compound	space group	system	theory	remark	result
*SiHF₂ → *SiHF + *F over Pt(111)	-	-	harmonic transition-state theory on optB88-vdW//rev-vdW-DF2	the same calculation in rev-vdW-DF2 missed its lab check on barriers	log10(k_f/s⁻¹) at 200 °C -5.6; log10(k_f/s⁻¹) at 300 °C -2.4; log10(k_f/s⁻¹) at 400 °C -0.2; log₁₀(k_−1/s⁻¹), reverse step, per site with θ = 1 for each reacting adsorbate, T = 300 °C 10.9
cubic GaSb	F4̄3m	in biaxial tension in (100), equal strains in the plane, free along its normal	r²SCAN	-	M_biaxial (small-strain limit) 91 GPa
wurtzite ZnO	P63mc	Al on Zn's site next to Cu on Zn's site, charge +1, spin 1/2, about Cs symmetry, nucleus: Cu with 4 O at 1.92 to 2.18 Å, part of the defect and with the most spin	DD-PBE0 on HSE06 geometries	transition-metal guests' couplings missed their lab check; much of the isotropic part may be the PAW potential's error; the orbital term is left out, and may be large	Fermi contact contribution to the ⁶³Cu hyperfine coupling -242 MHz
second saddle point on the path by which F⁻ cleaves the Ge–O bond of the SiGe model compound GeH(SiH₃)₂-OH in water	-	3 further explicit waters, etchant at 1 mol/L, associative path; at this point: Ge-O breaks and 2 H transfers	ωB97M-V/SMD//B3LYP-D4	-	WBI of the Ge–O bond to the leaving group 0.15; q_IAO(central Ge) 0.53 e; IAO charge on the leaving O -0.76 e
monoclinic HfO₂	P2₁/c	complex formed by a niobium atom occupying a hafnium lattice site and an interstitial hydrogen atom, charge +1, spin 1/2, about C1 symmetry, nucleus: H with 1 O at 0.98 Å and 1 Nb at 2.33 Å, part of the defect, 2.33 Å from the atom with the most spin	HSE06	-	A_iso(¹H) 16.2 MHz; ¹H anisotropic hyperfine constant b (A∥ = a + 2b) 5.49 MHz; spin-up minus spin-down electron count in the atom's Voronoi cell 0.017 electrons; s-orbital spin population in the atom's PAW sphere 0.004 electrons
CF₃CCHC(CF₂)O* → CF₂CCHC(CF₂)O* + F*, Al/Cu-terminated θ-CuAl₂(101)	-	-	harmonic transition-state theory on rev-vdW-DF2	this method missed its lab check on barriers	log10(k_f/s⁻¹) at 200 °C 10.1; log10(k_f/s⁻¹) at 300 °C 10.5; log10(k_f/s⁻¹) at 400 °C 10.8; log₁₀(k_−1/s⁻¹), reverse step, per site with θ = 1 for each reacting adsorbate, T = 300 °C -1.4
amorphous phase of In-Ga-Zn-O with 2:3:1 cation stoichiometry	-	O atom (bonded to 1 In and 2 Ga; 3.77 Å from the defect) at interstitial H (charge -1; as a hydroxyl; nearest metals Zn at 2.4 Å, Ga at 2.6 Å, In at 2.7 Å, In at 2.8 Å and Ga at 3.0 Å)	r²SCAN	such values missed their lab check; a learned potential made the glass; it may ionize in a larger cell; metals trap two of the electrons, and in HSE06 such forms are almost never as stable as charge +1	¹⁷O C_Q 5.24 MHz; η_Q 0.27
amorphous InGaO_x (In/Ga = 2/1)	-	O atom (neighbours In at 2.04 Å (which has 5 O), In at 2.15 Å (6 O), In at 2.31 Å (6 O)), defect-free, quenched sample 3	HSE06 ΔSCF on r2SCAN geometries	not checked against measurements; a learned potential made the glass	O 1s core-level shift (CLS) from the mean O binding energy in the pristine film -0.49 eV
ordered Hf₀.₅Zr₀.₅O₂	Pc	complex formed by a lanthanum atom occupying a zirconium lattice site and a tantalum atom occupying a hafnium lattice site, polar orthorhombic phase, Hf and Zr in alternate (001) planes, charge -1, spin 1/2, about C1 symmetry, nucleus: O with 1 Ta at 2.14 Å, 2 Zr at 2.14 to 2.29 Å and 1 Hf at 2.20 Å, 2.14 Å from the atom with the most spin	PBEsol on HSE06 geometries	the sign means little, as η is near 1	¹⁷O nuclear quadrupole coupling e²Qq/h -1.06 MHz
(110) face of In₀.₅Ga₀.₅As with no preadsorbed species	-	etch step CHF3(g) → CHF2 (on 1 As) + F (on 1 Ga) (CHF3 breaking its C-F bond), 1.46 nm² cell	r2SCAN+rVV10	the alloy is an ordered stand-in	out-of-plane dipole change per cell at the transition state (relative to the surface before reaction, positive outwards) 0.03 e Å; Δμ_⊥ per cell (initial surface → adsorbed products, outward positive) -0.28 e Å
α-quartz GeO2	P3121	F on O's site, net spin 0 μB at charge +1 and 1 μB at charge 0	HISS	one charge is never the lowest (negative U); one vibration describes it poorly; such barriers missed their lab check, and real ones can be far lower	classical activation energy for hole capture at charge 0, from the CC diagram 1.73 eV
a single Ti adatom at an A step (with a square microfacet) of Pd(111)	-	-	transition-state theory on r2SCAN+rVV10 with PBEsol's prefactor	this method missed its lab check on barriers; the adatom is metastable, as it's lower once it enters or rearranges the surface; the slab's magnetism may be an artefact	k_terrace per path for hopping (T = 25 °C) 1.2e+11 s⁻¹
(100)-oriented Si₀.₅Ge₀.₅ with a bare surface (tilted dimers, p(2×2) superstructure)	-	C atom (in CH3; bonded to 3 H, and to Si of the surface) of reacted InMe3 (split into CH3In (on Ge and Si), CH3 (on Ge) and CH3 (on Si)), coverage 0.82 per nm²	r2SCAN ΔSCF on r2SCAN+rVV10 geometries	not checked against measurements; one random arrangement of the alloy; other products may be lower	C 1s CLS (ref.: C bonded to 3 H and In in InMe3 gas) -0.46 eV; initial-state part of the C 1s shift relative to C bonded to 3 H and In in gaseous InMe3 1.10 eV; final-state (screening) part of the C 1s shift relative to C bonded to 3 H and In in gaseous InMe3 -1.56 eV
Sc-doped polar orthorhombic HfO₂ (Pca2₁) with Sc on 6.25% of cation sites and charge-compensating vacancies on 1.56% of O sites	-	clamped to the polar phase's (111) plane at -1% biaxial strain, in its own lowest orientation, one quasi-random Hf30Sc2O63 cell	PBEsol	not checked against measurements	energy above the polar Pca2_1 film -0.6 meV per formula unit
the aqueous cleavage of the W-O bond of WO2(OH)-OWO2OH (a cluster model of WO3) by OH⁻	-	4 further explicit waters, etchant at 1 mol/L, hydrolysis	ωB97M-V/C-PCM//B3LYP-D4	this method missed its lab check; the change with temperature is unreliable; the metal has fewer neighbors than in many solids, so may react far more easily than its film; the metal may hold too few waters; ωB97M-V's barriers on metals are below measured ones; forms with a further bridge, which can be much lower, were left out	decadic logarithm of the Eyring–Polanyi rate per bond in s⁻¹ at 80 °C with etchant at 1 mol dm⁻³ 7.9
H₃O⁺-mediated hydrolytic cleavage of the Si–Si bond in the silicon model cluster SiHF₂-SiH₃ in aqueous acid	-	3 further explicit waters, etchant at 1 mol/L, associative path	r2SCAN-D4/SMD//B3LYP-D4	this method missed its lab check; probably too high, as the hydronium must stay beside the bond	effective activation Gibbs energy at 25 °C (maximum rise above the lowest preceding minimum, reactants included) 139.9 kJ mol⁻¹; decadic logarithm of the Eyring–Polanyi rate per bond in s⁻¹ at 25 °C with etchant at 1 mol dm⁻³ -11.7